Simulation summary

When C6H6 on Mo(110) with 11.4 preadsorbed O atoms per nm² (1.75 nm² cell) is calculated with rev-vdW-DF2 (remark: this method missed its lab check on clean surfaces; the layer has a lower arrangement that the search missed; the clean surface's cell may differ in width), the ΔE_ads relative to the clean surface (positive = weaker adsorption) is 1.52 eV.
We ran rev-vdW-DF2 on Co(cyclo[CCHCHCHCH])(CO)2 adsorbed on Si-terminated CoSi2(111) precovered with 1.3 Co(Cp) per nm² (1.49 nm² cell) (remark: this method missed its lab check on clean surfaces; an adsorbed state may be short-lived) and found that its ΔE_ads relative to the clean surface (positive = weaker adsorption) is -0.01 eV.
When CH3CH2OH on Ru(0001) precovered with 1.3 ethylbenzene molecules per nm² (1.59 nm² cell, PhEt: ethylbenzene) is calculated with rev-vdW-DF2 (remark: this method missed its lab check on clean surfaces; the clean surface's cell may differ in width), the ΔE_ads relative to the clean surface (positive = weaker adsorption) is 0.13 eV.
When Rh(CH3C(O)CHC(CH2)O)(C2H4)2 adsorbed on Rh(111) precovered with 23.5 B per nm² (1.57 nm² cell) is calculated with RPBE//rev-vdW-DF2 (remark: the same calculation in rev-vdW-DF2 missed its lab check on clean surfaces; the surface itself rearranges; the layer rearranges into a lower form than its reference; the search may have missed a lower arrangement of the layer; it binds differently on the clean surface), the ΔE_ads relative to the clean surface (positive = weaker adsorption) is -1.43 eV.
When SiI3 adsorbed on Co/Si-terminated CoSi(100) precovered with 7.7 O per nm² (1.17 nm² cell) is calculated with rev-vdW-DF2 (remark: this method missed its lab check on clean surfaces; the surface itself rearranges; the layer rearranges into a lower form than its reference; an adsorbed state may be short-lived; the layer has a lower arrangement that the search missed), the ΔE_ads relative to the clean surface (positive = weaker adsorption) is 0.35 eV.
We ran optB88-vdW//rev-vdW-DF2 on adsorbed SiI4 on tetragonal MoSi2(112) (Si termination, Si precoverage 7.3 nm⁻²) (1.24 nm² cell) (remark: the same calculation in rev-vdW-DF2 missed its lab check on clean surfaces; an adsorbate has partly split; an adsorbed state may be short-lived; the search may have missed a lower arrangement of the layer; it binds differently on the clean surface) and found that its ΔE_ads relative to the clean surface (positive = weaker adsorption) is 1.14 eV.
When BH3 adsorbed on Ir(111) precovered with 13.6 F per nm² (1.03 nm² cell) is calculated with rev-vdW-DF2 (remark: this method missed its lab check on clean surfaces; it binds differently on the clean surface), the ΔE_ads relative to the clean surface (positive = weaker adsorption) is 2.61 eV.
When Al(C2H5)3 adsorbed on Al/Ni-terminated NiAl(110) precovered with 3.0 (Cp) per nm² (1.64 nm² cell) is calculated with r2SCAN+rVV10//rev-vdW-DF2 (remark: the same calculation in rev-vdW-DF2 missed its lab check on clean surfaces; the clean surface's cell may differ in width; it binds differently on the clean surface), the ΔE_ads relative to the clean surface (positive = weaker adsorption) is 0.31 eV.
When SiH3SiH2SiH2 adsorbed on Ni/Si-terminated NiSi(111) precovered with 1.9 (Cp) per nm² (1.54 nm² cell) is calculated with optB88-vdW//rev-vdW-DF2 (remark: the same calculation in rev-vdW-DF2 missed its lab check on clean surfaces; the clean surface's cell may differ in width), the ΔE_ads relative to the clean surface (positive = weaker adsorption) is -0.24 eV.
When AlH(CH3) adsorbed on the Al-terminated RuAl(100) surface pre-covered by 16.7 O nm⁻² (1.07 nm² cell) is calculated with RPBE//rev-vdW-DF2 (remark: the same calculation in rev-vdW-DF2 missed its lab check on clean surfaces; the surface itself rearranges; the layer rearranges into a lower form than its reference; an adsorbed state may be short-lived; it binds differently on the clean surface), the ΔE_ads relative to the clean surface (positive = weaker adsorption) is -2.45 eV.
When Al(Me-amd)(CH3) adsorbed on Al-terminated θ-CuAl2(001) precovered with 8.2 N per nm² (1.46 nm² cell, Me-amd: N,N'-dimethylacetamidinate) is calculated with optB88-vdW//rev-vdW-DF2 (remark: the same calculation in rev-vdW-DF2 missed its lab check on clean surfaces; the surface itself rearranges; the search may have missed a lower arrangement of the layer; may include a further rebuilding of the surface; it binds differently on the clean surface), the ΔE_ads relative to the clean surface (positive = weaker adsorption) is -0.85 eV.
We ran rev-vdW-DF2 on SiHCl3 adsorbed on the Si-terminated C54-TiSi2(111) surface precovered with 8.8 Si atoms/nm² (1.36 nm² cell) (remark: this method missed its lab check on clean surfaces; a pose with a barely broken bond is lower; an adsorbed state may be short-lived) and found that its ΔE_ads relative to the clean surface (positive = weaker adsorption) is -0.01 eV.
When SiH2Cl2 adsorbed on Si-terminated NbSi2(10-12) precovered with 5.2 I per nm² (1.53 nm² cell) is calculated with r2SCAN+rVV10//rev-vdW-DF2 (remark: the same calculation in rev-vdW-DF2 missed its lab check on clean surfaces; the surface itself rearranges; an adsorbed state may be short-lived; it binds differently on the clean surface), the ΔE_ads relative to the clean surface (positive = weaker adsorption) is 0.41 eV.